{"formula": "clean AlN(000-1)-2×2 with Al adatoms", "case": "reaction H2(g) → H* + H* (dissociative adsorption; H goes to the Al adatom and H to the N rest atom) at an adatom and the nearest rest atom (bare Al and bare N), 1.00 nm² cell", "xc": "r²SCAN+rVV10", "zero-point energy correction to the activation energy from the adsorbed state [eV]": -0.03, "zero-point vibrational energy (ZPVE) correction to the TS energy, relative to the separated reactants [eV]": 0.06, "zero-point vibrational contribution to ΔE_ads in the pre-reaction state [eV]": 0.10, "ΔE_ZPE of the product state, referenced to the separated reactants [eV]": 0.22}
{"formula": "Cl at the Σ9 (221)[1-10] symmetric tilt grain boundary in fcc Ir", "case": "one solute atom per 0.89 nm²", "xc": "r²SCAN", "remark": "this method missed its lab check", "energy change on moving the solute from a substitutional site in bulk Ir to the most stable segregation site [eV]": -1.86}
{"formula": "Al(N,N'-dimethylacetamidinate)Cl₂ fragment on Al/Sc-terminated Al₃Sc(111)", "case": "Me-amd: N,N'-dimethylacetamidinate", "xc": "rev-vdW-DF2", "remark": "this method missed its lab check on binding energies; a pose with a barely broken bond is lower; some starts fell apart, so it may be short-lived", "ΔG_ads (harmonic approximation, 200 °C, 10 Pa) [eV]": 0.04, "ΔG_ads (harmonic approximation, 300 °C, 10 Pa) [eV]": 0.35, "ΔG_ads (harmonic approximation, 400 °C, 10 Pa) [eV]": 0.65}
{"formula": "Pca2₁ ZrO₂ with Ca on 3.12% and Mo on 3.12% of the cation sites", "case": "stress-free, one quasi-random Zr30CaMoO64 cell, lowest unconstrained path found for polarization reversal in 32 formula units", "xc": "r²SCAN", "remark": "not checked against measurements", "switching barrier E_b [meV per formula unit]": 15.2}
{"formula": "V_S near the a-Al₂O₃/1L-MoS₂ interface", "case": "1.5 Å into the monolayer MoS2 from interface 2, at a site bonded to 3 Mo, Fermi level at the VBM of monolayer MoS2, against orthorhombic S8", "xc": "HISS", "remark": "one site in one model; not checked against measurements", "formation energy of the defect with charge q = +1 [eV]": 3.06, "formation energy of the defect with charge q = 0 [eV]": 3.18, "formation energy of the defect with charge q = -2 [eV]": 6.39}
{"formula": "IrOF₂⁺ + O + 2e⁻ channel in electron ionization of gaseous IrO₂F₂", "xc": "B2GP-PLYP-D3(BJ)//ωB97X-D3(BJ)", "remark": "not checked against measurements; spin-contaminated", "thermodynamic threshold energy at 0 K [eV]": 13.40}
{"formula": "gas-phase reaction SnF4(C2H4) → SnF4 + C2H4", "xc": "a collision-limit estimate on CCSD(T)//PBE0-D3(BJ)", "remark": "not checked against measurements; a ligand is only loosely held; at the collision or kT/h limit", "upper-bound log10 k(p→∞) at 200 °C, with k in s⁻¹": 13.0, "upper-bound log10 k(p→∞) at 300 °C, with k in s⁻¹": 13.1}
{"formula": "InGaZnO₄ in a low-density amorphous state at 5.24 g/cm³", "case": "O atom (bonded to 1 In, 1 Ga and 1 Zn; 2.86 Å from the defect) at interstitial H (charge -1; as H on metal; nearest metals Zn at 1.7 Å, Zn at 1.8 Å, In at 3.1 Å, In at 3.4 Å and Zn at 3.7 Å)", "xc": "r²SCAN", "remark": "such values missed their lab check; a learned potential made the glass; the structure isn't a minimum in HSE06; usually not the lowest form at this charge; includes a lasting rearrangement of the glass", "¹⁷O NMR quadrupolar coupling parameter C_Q [MHz]": 4.54, "quadrupole asymmetry parameter η": 0.45}